Computed values

[r2SCAN+rVV10//rev-vdW-DF2] CHC on CO-precovered Ru(0001) (3.9 CO/nm²), surface cell area 1.02 nm² (remark: the same calculation in rev-vdW-DF2 missed its lab check on clean surfaces): formation energy (against CH4(g) and H2(g)) = 2.11 eV, change in adsorption energy from the clean surface (positive if weaker) = 0.12 eV
[optB88-vdW//rev-vdW-DF2] CH3C(CH)OH adsorbed on the Mo (110) facet (remark: the same calculation in rev-vdW-DF2 missed its lab check): formation energy (against CH4(g), H2O(g) and H2(g)) = 1.62 eV
[optB88-vdW//rev-vdW-DF2] AlCp adsorbed on Al/Co-terminated CoAl(110) (remark: the same calculation in rev-vdW-DF2 missed its lab check): formation energy (against AlCp(g)) = -2.94 eV, formation energy (against Al(s), CH4(g) and H2(g)) = 3.64 eV
[r2SCAN] F on O's site in amorphous In-Ga oxide (In:Ga = 1:2), at an O site originally bonded to Ga at 1.86 Å, Ga at 1.87 Å, Ga at 2.06 Å, Fermi level at the conduction band minimum, against ½F2 and ½O2 (remark: a learned potential made the glass; not checked against measurements; one site in one model; includes a lasting rearrangement of the glass): formation energy (charge -1) = 1.43 eV
[r2SCAN] self-trapped holes (a peroxide at charge +2) in amorphous In2O3, on atoms within a few Å of an O site at the top of the valence band, originally bonded to In at 2.06 Å, In at 2.10 Å, In at 2.12 Å, Fermi level at the conduction band minimum, against the perfect film (remark: a learned potential made the glass; not checked against measurements, and a related check on crystals missed; a single hole may be bound too weakly; one site in one model; includes a lasting rearrangement of the glass): formation energy (charge +1) = 0.78 eV
[optB86b-vdW on r2SCAN geometries] MoSi2 (space group I4/mmm), neutral Mo vacancy, rich limits set by the pure elements or spontaneous vacancies, ignoring other compounds (remark: not checked against measurements; may not be converged with the cell's size): formation energy (Mo-rich) = 3.64 eV, formation energy (Si-rich) = 2.27 eV
[r2SCAN] interstitial H near the interface of orthorhombic Hf0.5Zr0.5O2(100) on amorphous SiO2, 4.1 Å into the orthorhombic Hf0.5Zr0.5O2 from interface 1, bonded to 1 O at charge +1, bonded to 1 Hf + 1 Zr at charge -1, Fermi level at the VBM of orthorhombic Hf0.5Zr0.5O2, against H2 molecules (remark: one site in one model; not checked against measurements): formation energy (charge +1) = -1.92 eV, formation energy (charge -1) = 4.21 eV
[optB88-vdW//rev-vdW-DF2] W(CH3C(CH2)(CH3)N)((CH3)3CN) adsorbed on Si-terminated tetragonal WSi2(112) (remark: the same calculation in rev-vdW-DF2 missed its lab check): formation energy (against W(s), CH4(g), NH3(g) and H2(g)) = 3.66 eV
[DD-PBE0] O-site F dopant in amorphous InGaZnO (In/Ga/Zn = 3/2/1), at an O site originally bonded to Ga at 1.88 Å, Zn at 2.15 Å, In at 2.17 Å, Ga at 2.25 Å, Fermi level at the conduction band minimum, against ½F2 and ½O2 (remark: a learned potential made the glass; not checked against measurements; one site in one model): formation energy (charge +1) = -0.61 eV, formation energy (charge -1) = -0.51 eV
[RPBE//rev-vdW-DF2] SiH2Br adsorbed on Si-terminated TiSi(210) (axes b < c < a) (remark: the same calculation in rev-vdW-DF2 missed its lab check): formation energy (against SiH4(g), HBr(g) and H2(g)) = -1.19 eV
[DD-PBE0] F on O's site in amorphous Ga-Zn oxide (Ga:Zn = 1:5), at an O site originally bonded to Zn at 1.90 Å, Zn at 1.95 Å, Zn at 1.99 Å, Zn at 2.06 Å, Fermi level at the conduction band minimum, against ½F2 and ½O2 (remark: a learned potential made the glass; not checked against measurements; one site in one model): formation energy (charge +1) = 0.16 eV
[r2SCAN] N on O's site in amorphous In-Zn oxide (In:Zn = 1:1), at an O site originally bonded to In at 2.10 Å, In at 2.14 Å, In at 2.17 Å, In at 2.18 Å, Fermi level at the conduction band minimum, against ½N2 and ½O2 (remark: a learned potential made the glass; not checked against measurements, and a related check on crystals missed; one site in one model): formation energy (charge +1) = 4.87 eV, formation energy (charge -1) = 4.35 eV